Computed values

Compound & Symmetry & Method & Volume [Å³/atom] \\
\hline
Al2STe2 & Imm2 & DFT (PBEsol) & 28 \\
ordered In$_{0.25}$Al$_{0.75}$P$_{0.25}$As$_{0.75}$ & Pmm2 & r2SCAN meta-GGA & 24 \\